First-principles data

rock salt calcium selenide / PBE / hole conductivity effective mass (directional harmonic mean): 0.406 m₀
Sn5O6 (P21/c), under uniaxial strain of +3.6% in the [001] direction / GLLB-SC (remark: doubtful) / hole conductivity effective mass (directional harmonic mean): 0.821 m₀
Zn6CdMgO8 (Cm), +1% equibiaxial strain in (001), other strain components zero / LDA / hole conductivity effective mass (directional harmonic mean): 0.491 m₀
AgNaCl2 (P3m1) / PW91 / hole conductivity effective mass (directional harmonic mean): 1.476 m₀
VScCa2O6 (I4/m), +2% equibiaxial strain in (001), other strain components zero / LDA (remark: doubtful) / hole conductivity effective mass (directional harmonic mean): 2.378 m₀
AlScGa2O6 (P1), (100) plane strained biaxially by +0.5% / r²SCAN / hole conductivity effective mass (directional harmonic mean): 3.397 m₀ / E(ε) − E(0): 0.379 meV atom⁻¹ / mean in-plane stress (negative in compression): 1.114 GPa
Ruddlesden-Popper ZrSr2O4, (001) plane strained biaxially by +0.8% / revTPSS / hole conductivity effective mass (directional harmonic mean): 1.484 m₀ / E(ε) − E(0): 1.380 meV atom⁻¹ / mean in-plane stress (negative in compression): 1.961 GPa
Mg5ZnO6 (Cmmm), at 5 GPa / r²SCAN / hole conductivity effective mass (directional harmonic mean): 0.827 m₀
Al3B5N8 (Cm), under uniaxial strain of -1% in the [100] direction / PBEsol+D3(BJ) / hole conductivity effective mass (directional harmonic mean): 0.721 m₀
ordered In0.125Ga0.875Se (P3m1) / PBE+D3 / hole conductivity effective mass (directional harmonic mean): 0.251 m₀
Hf3SnO8 (P3m1), +1.5% equibiaxial strain in (0001), other strain components zero / LDA / hole conductivity effective mass (directional harmonic mean): 1.701 m₀ / E(ε) − E(0): 7.236 meV atom⁻¹ / mean in-plane stress (negative in compression): 2.791 GPa
ordered Ta1.5Nb0.5O5 (Cm), (100) plane strained biaxially by +0.75% / PBEsol (remark: doubtful) / hole conductivity effective mass (directional harmonic mean): 2.092 m₀